DFT results

| compound | symmetry | method | result |
|---|---|---|---|
| Cd2Sn2As2BiSb | C2 | PBEsol+D3(BJ) | calculated energy band gap 0.00 eV |
| Cd2PAt | I-42d | PET-MAD-S 1.6+D3(BJ) (machine-learned potential) | wavenumber of the lowest-lying optical phonon at the Brillouin zone centre (negative if imaginary) 23.46 1/cm |